Relaxed structures from a DFT study of cyclo[CCH2CHCHCH] adsorbed on Hf/N-terminated HfN(100)

They can include metastable forms and reference structures, such as a clean host or a free molecule. Learned potentials proposed many of the starting structures, and made any amorphous part.

A slab (C5H5Hf40N40), relaxed in rev-vdW-DF2 with the first 40 atoms held:
90
Lattice="10.1277 0 0 0 10.1277 0 0 0 25" pbc="T T F"
N 0.01 0 6
Hf 5.074 0 6
N 3.048 1.013 6
Hf 8.112 1.013 6
Hf 1.023 2.026 6
N 6.087 2.026 6
Hf 4.061 3.038 6
N 9.125 3.038 6
N 2.035 4.051 6
Hf 7.099 4.051 6
Hf 0.01 5.064 6
N 5.074 5.064 6
Hf 3.048 6.077 6
N 8.112 6.077 6
N 1.023 7.089 6
Hf 6.087 7.089 6
N 4.061 8.102 6
Hf 9.125 8.102 6
Hf 2.035 9.115 6
N 7.099 9.115 6
Hf 0.01 0 8.265
N 5.074 0 8.265
Hf 3.048 1.013 8.265
N 8.112 1.013 8.265
N 1.023 2.026 8.265
Hf 6.087 2.026 8.265
N 4.061 3.038 8.265
Hf 9.125 3.038 8.265
Hf 2.035 4.051 8.265
N 7.099 4.051 8.265
N 0.01 5.064 8.265
Hf 5.074 5.064 8.265
N 3.048 6.077 8.265
Hf 8.112 6.077 8.265
Hf 1.023 7.089 8.265
N 6.087 7.089 8.265
Hf 4.061 8.102 8.265
N 9.125 8.102 8.265
N 2.035 9.115 8.265
Hf 7.099 9.115 8.265
Hf 5.098 0.022 10.509
Hf 8.097 1.042 10.491
Hf 0.999 2.045 10.522
Hf 4.089 3.023 10.527
Hf 7.108 4.012 10.516
Hf 10.126 5.055 10.532
Hf 3.029 6.074 10.539
N 1.008 7.089 10.544
Hf 6.088 7.096 10.521
Hf 9.125 8.11 10.524
Hf 2.045 9.105 10.525
N 0.014 0.006 10.556
N 3.046 1.013 10.586
N 6.085 2.025 10.612
N 9.122 3.043 10.609
N 2.039 4.042 10.578
N 5.079 5.062 10.58
N 8.105 6.072 10.58
N 4.077 8.11 10.562
N 7.099 9.121 10.613
N 8.202 0.963 12.607
Hf 3.073 1.018 12.723
Hf 2.016 4.068 12.723
N 7.084 4.114 12.724
Hf 5.067 5.039 12.716
Hf 8.114 6.107 12.718
Hf 1.031 7.1 12.701
Hf 4.044 8.082 12.704
Hf 0.019 10.122 12.702
N 5.023 10.107 12.736
N 1.021 2.032 12.836
N 4.052 3.046 12.8
N 6.084 7.098 12.843
Hf 7.087 9.167 12.828
N 10.121 5.062 12.852
N 3.048 6.064 12.872
N 9.119 8.113 12.857
N 2.045 9.123 12.855
Hf 9.069 3.035 12.987
Hf 6.196 1.931 13.106
H 8.997 0.474 14.881
C 7.963 2.468 14.88
C 6.776 0.429 15.095
C 6.619 2.749 15.334
C 8.155 1.011 15.38
C 5.861 1.55 15.437
H 6.194 3.747 15.485
H 6.493 9.578 15.522
H 4.869 1.441 15.879
H 8.421 0.998 16.459

A slab (C5H5Hf40N40), relaxed in rev-vdW-DF2 with the first 40 atoms held:
90
Lattice="10.1277 0 0 0 10.1277 0 0 0 25" pbc="T T F"
N 0.01 0 6
Hf 5.074 0 6
N 3.048 1.013 6
Hf 8.112 1.013 6
Hf 1.023 2.026 6
N 6.087 2.026 6
Hf 4.061 3.038 6
N 9.125 3.038 6
N 2.035 4.051 6
Hf 7.099 4.051 6
Hf 0.01 5.064 6
N 5.074 5.064 6
Hf 3.048 6.077 6
N 8.112 6.077 6
N 1.023 7.089 6
Hf 6.087 7.089 6
N 4.061 8.102 6
Hf 9.125 8.102 6
Hf 2.035 9.115 6
N 7.099 9.115 6
Hf 0.01 0 8.265
N 5.074 0 8.265
Hf 3.048 1.013 8.265
N 8.112 1.013 8.265
N 1.023 2.026 8.265
Hf 6.087 2.026 8.265
N 4.061 3.038 8.265
Hf 9.125 3.038 8.265
Hf 2.035 4.051 8.265
N 7.099 4.051 8.265
N 0.01 5.064 8.265
Hf 5.074 5.064 8.265
N 3.048 6.077 8.265
Hf 8.112 6.077 8.265
Hf 1.023 7.089 8.265
N 6.087 7.089 8.265
Hf 4.061 8.102 8.265
N 9.125 8.102 8.265
N 2.035 9.115 8.265
Hf 7.099 9.115 8.265
Hf 5.052 0.011 10.528
Hf 8.113 1.006 10.522
Hf 1.054 2.022 10.521
N 6.085 2.027 10.541
Hf 4.047 3.042 10.502
Hf 7.077 4.066 10.525
Hf 0.02 5.054 10.527
Hf 3.062 6.052 10.533
Hf 6.08 7.079 10.534
Hf 9.12 8.095 10.532
Hf 2.046 9.13 10.53
N 0.015 0 10.562
N 3.053 1.018 10.597
N 9.126 3.035 10.566
N 2.033 4.054 10.579
N 5.072 5.066 10.586
N 8.114 6.067 10.561
N 1.031 7.087 10.573
N 4.06 8.096 10.574
N 7.086 9.118 10.556
N 4.131 3.063 12.645
Hf 6.098 2.016 12.693
Hf 9.121 3.033 12.701
Hf 8.106 6.083 12.715
Hf 1.017 7.08 12.713
Hf 4.067 8.11 12.723
Hf 7.109 9.114 12.704
Hf 0.001 10.116 12.714
N 5.072 0.002 12.841
N 8.116 1.01 12.85
N 0.979 2.006 12.776
Hf 2.057 4.011 12.838
N 7.099 4.05 12.846
N 0.015 5.052 12.841
N 3.049 6.103 12.791
Hf 3.031 1.04 12.942
Hf 5.055 5.036 12.906
N 6.083 7.086 12.851
N 9.126 8.094 12.864
N 2.033 9.111 12.851
C 3.155 2.299 14.861
H 5.415 2.346 14.855
C 2.304 3.393 15.242
C 4.519 2.826 15.325
H 1.21 3.335 15.308
C 4.461 4.372 15.254
C 3.03 4.588 15.416
H 2.587 5.549 15.692
H 5.109 4.92 15.953
H 4.622 2.516 16.389

A slab (C5H5Hf40N40), relaxed in rev-vdW-DF2 with the first 40 atoms held:
90
Lattice="10.1277 0 0 0 10.1277 0 0 0 25" pbc="T T F"
N 0.01 0 6
Hf 5.074 0 6
N 3.048 1.013 6
Hf 8.112 1.013 6
Hf 1.023 2.026 6
N 6.087 2.026 6
Hf 4.061 3.038 6
N 9.125 3.038 6
N 2.035 4.051 6
Hf 7.099 4.051 6
Hf 0.01 5.064 6
N 5.074 5.064 6
Hf 3.048 6.077 6
N 8.112 6.077 6
N 1.023 7.089 6
Hf 6.087 7.089 6
N 4.061 8.102 6
Hf 9.125 8.102 6
Hf 2.035 9.115 6
N 7.099 9.115 6
Hf 0.01 0 8.265
N 5.074 0 8.265
Hf 3.048 1.013 8.265
N 8.112 1.013 8.265
N 1.023 2.026 8.265
Hf 6.087 2.026 8.265
N 4.061 3.038 8.265
Hf 9.125 3.038 8.265
Hf 2.035 4.051 8.265
N 7.099 4.051 8.265
N 0.01 5.064 8.265
Hf 5.074 5.064 8.265
N 3.048 6.077 8.265
Hf 8.112 6.077 8.265
Hf 1.023 7.089 8.265
N 6.087 7.089 8.265
Hf 4.061 8.102 8.265
N 9.125 8.102 8.265
N 2.035 9.115 8.265
Hf 7.099 9.115 8.265
Hf 5.051 0.005 10.517
Hf 8.114 1.019 10.526
Hf 1.042 2.017 10.535
Hf 4.051 3.027 10.536
Hf 7.098 4.058 10.531
Hf 0.009 5.055 10.529
Hf 3.055 6.087 10.536
Hf 6.073 7.097 10.538
Hf 9.126 8.097 10.523
Hf 2.058 9.128 10.519
N 3.049 1.012 10.584
N 6.084 2.024 10.561
N 9.13 3.035 10.553
N 2.038 4.053 10.565
N 5.07 5.064 10.565
N 8.108 6.08 10.553
N 1.026 7.093 10.559
N 4.061 8.102 10.581
N 7.093 9.122 10.557
N 0.015 10.123 10.55
Hf 0.001 0.004 12.7
N 5.119 0.015 12.749
Hf 6.098 2.038 12.711
Hf 9.124 3.04 12.709
Hf 2.033 4.048 12.721
Hf 5.071 5.077 12.72
Hf 8.112 6.077 12.71
Hf 1.013 7.081 12.708
N 1.978 9.085 12.721
Hf 7.108 9.115 12.698
N 3.04 6.084 12.849
Hf 4.038 8.145 12.817
N 9.125 8.1 12.847
Hf 3.074 0.996 12.904
N 8.112 1.017 12.852
N 1.027 2.019 12.858
N 4.068 3.042 12.86
N 7.096 4.06 12.857
N 0.007 5.059 12.853
N 6.086 7.104 12.851
C 3.173 9.959 14.926
H 5.135 8.947 15.143
H 0.973 9.662 15.117
C 4.056 8.956 15.341
C 1.905 9.672 15.726
C 3.42 8.009 16.26
H 1.766 0.39 16.429
C 2.136 8.389 16.475
H 3.916 7.142 16.699
H 1.411 7.907 17.129

A slab (C5H5Hf40N40), relaxed in rev-vdW-DF2 with the first 40 atoms held:
90
Lattice="10.1277 0 0 0 10.1277 0 0 0 25" pbc="T T F"
N 0.01 0 6
Hf 5.074 0 6
N 3.048 1.013 6
Hf 8.112 1.013 6
Hf 1.023 2.026 6
N 6.087 2.026 6
Hf 4.061 3.038 6
N 9.125 3.038 6
N 2.035 4.051 6
Hf 7.099 4.051 6
Hf 0.01 5.064 6
N 5.074 5.064 6
Hf 3.048 6.077 6
N 8.112 6.077 6
N 1.023 7.089 6
Hf 6.087 7.089 6
N 4.061 8.102 6
Hf 9.125 8.102 6
Hf 2.035 9.115 6
N 7.099 9.115 6
Hf 0.01 0 8.265
N 5.074 0 8.265
Hf 3.048 1.013 8.265
N 8.112 1.013 8.265
N 1.023 2.026 8.265
Hf 6.087 2.026 8.265
N 4.061 3.038 8.265
Hf 9.125 3.038 8.265
Hf 2.035 4.051 8.265
N 7.099 4.051 8.265
N 0.01 5.064 8.265
Hf 5.074 5.064 8.265
N 3.048 6.077 8.265
Hf 8.112 6.077 8.265
Hf 1.023 7.089 8.265
N 6.087 7.089 8.265
Hf 4.061 8.102 8.265
N 9.125 8.102 8.265
N 2.035 9.115 8.265
Hf 7.099 9.115 8.265
Hf 5.084 0.011 10.536
Hf 8.093 1.021 10.535
Hf 1.021 2.019 10.526
Hf 4.084 3.033 10.517
Hf 7.077 4.038 10.52
Hf 0.01 5.069 10.524
Hf 3.063 6.069 10.538
Hf 6.08 7.079 10.536
Hf 9.127 8.111 10.529
Hf 2.037 9.108 10.531
N 0.005 0.004 10.553
N 3.051 1.014 10.561
N 6.085 2.025 10.583
N 9.12 3.043 10.55
N 2.042 4.044 10.557
N 5.074 5.064 10.581
N 8.109 6.072 10.558
N 1.027 7.086 10.553
N 4.065 8.101 10.566
N 7.097 9.113 10.565
Hf 3.037 1 12.711
N 4.016 3.023 12.749
Hf 9.133 3.035 12.7
Hf 2.028 4.051 12.699
N 7.157 4.08 12.723
Hf 8.123 6.085 12.708
Hf 1.023 7.089 12.71
Hf 4.064 8.088 12.72
Hf 7.102 9.117 12.721
Hf 0.011 10.125 12.709
Hf 5.098 5.02 12.817
N 0.011 5.065 12.848
N 6.095 7.082 12.85
N 8.108 1.019 12.857
N 1.023 2.021 12.851
Hf 6.061 2.041 12.903
N 3.049 6.061 12.852
N 9.128 8.107 12.853
N 2.039 9.106 12.858
N 5.067 10.123 12.859
C 5.961 3.197 14.927
H 8.163 3.479 15.129
H 4.005 4.224 15.14
C 5.084 4.205 15.344
C 7.227 3.47 15.733
C 5.724 5.14 16.271
H 7.358 2.617 16.431
C 7.002 4.748 16.491
H 5.232 6.008 16.714
H 7.728 5.219 17.153

A slab (C5H5Hf40N40), relaxed in rev-vdW-DF2 with the first 40 atoms held:
90
Lattice="10.1277 0 0 0 10.1277 0 0 0 25" pbc="T T F"
N 0.01 0 6
Hf 5.074 0 6
N 3.048 1.013 6
Hf 8.112 1.013 6
Hf 1.023 2.026 6
N 6.087 2.026 6
Hf 4.061 3.038 6
N 9.125 3.038 6
N 2.035 4.051 6
Hf 7.099 4.051 6
Hf 0.01 5.064 6
N 5.074 5.064 6
Hf 3.048 6.077 6
N 8.112 6.077 6
N 1.023 7.089 6
Hf 6.087 7.089 6
N 4.061 8.102 6
Hf 9.125 8.102 6
Hf 2.035 9.115 6
N 7.099 9.115 6
Hf 0.01 0 8.265
N 5.074 0 8.265
Hf 3.048 1.013 8.265
N 8.112 1.013 8.265
N 1.023 2.026 8.265
Hf 6.087 2.026 8.265
N 4.061 3.038 8.265
Hf 9.125 3.038 8.265
Hf 2.035 4.051 8.265
N 7.099 4.051 8.265
N 0.01 5.064 8.265
Hf 5.074 5.064 8.265
N 3.048 6.077 8.265
Hf 8.112 6.077 8.265
Hf 1.023 7.089 8.265
N 6.087 7.089 8.265
Hf 4.061 8.102 8.265
N 9.125 8.102 8.265
N 2.035 9.115 8.265
Hf 7.099 9.115 8.265
N 0.01 0.003 10.542
Hf 5.107 0.005 10.529
Hf 8.102 1.022 10.503
Hf 0.999 2.041 10.53
Hf 4.074 3.032 10.527
Hf 7.115 4.029 10.523
Hf 0.001 5.051 10.533
Hf 3.039 6.077 10.532
Hf 6.096 7.107 10.524
Hf 9.11 8.111 10.525
Hf 2.04 9.111 10.529
N 3.05 1.013 10.571
N 6.082 2.026 10.579
N 9.122 3.033 10.599
N 2.039 4.047 10.564
N 5.081 5.066 10.569
N 8.109 6.075 10.576
N 1.007 7.087 10.554
N 4.074 8.109 10.559
N 7.102 9.116 10.587
N 8.136 0.94 12.644
Hf 3.055 1.012 12.71
Hf 2.03 4.057 12.719
Hf 5.064 5.064 12.703
Hf 8.113 6.085 12.722
Hf 1.033 7.093 12.704
Hf 4.052 8.094 12.709
Hf 0.028 10.119 12.695
N 1.02 2.024 12.841
Hf 6.131 2.036 12.84
N 4.068 3.037 12.843
N 7.089 4.105 12.779
N 6.089 7.094 12.836
N 9.125 8.102 12.847
N 5.06 10.114 12.782
Hf 9.094 3.033 12.944
N 0.006 5.066 12.853
N 3.047 6.073 12.862
N 2.047 9.12 12.859
Hf 7.107 9.154 12.906
H 9.446 0.338 14.851
C 8.149 2.187 14.861
C 6.764 2.228 15.244
C 8.531 0.775 15.326
H 6.164 3.144 15.311
C 7.25 10.037 15.252
C 6.228 0.936 15.416
H 5.192 0.727 15.695
H 7.19 9.192 15.954
H 8.844 0.874 16.389
